Calculated properties

formula; space group; system; theory; result
MoPt2Al4; R-3m; -; GGA-PBEsol; cell volume per atom 15.5 Å3/atom
trigonal Au₇Ag₂; P-31m; -; MACE-MPA-0 (machine-learned potential); cell volume per atom 18.0 Å3/atom
orthorhombic Sn₃Si₃C₄Ge₂; Pmm2; -; BEEF-vdW; cell volume per atom 16.9 Å3/atom
rhombohedral LuAlH₆; R-3m; at 4 GPa; r²SCAN; me* 0.29 mₑ
cubic Mg₂GeSe₄; Fd-3m; -; r²SCAN; bulk modulus 62 GPa
tetragonal ZrAu₄; I4/m; +1% biaxial strain in the (001) plane; r²SCAN; "density of states N(E) averaged over approximately EF ± 0.2 eV 0.349 states/eV per atom; strain energy per atom 1.107 meV/atom; half-trace of the in-plane stress tensor (compression negative) 0.934 GPa"
rhombohedral NbMo₂Ni; R-3m; -; GGA-PBEsol; "density of states N(E) averaged over approximately EF ± 0.2 eV 0.952 states/eV per atom; average electron speed at the Fermi level 4.108 10⁵ m/s"
CoIrNi4Zn2C2; I4/mmm; -; HSE; ΔEf -0.01 eV per atom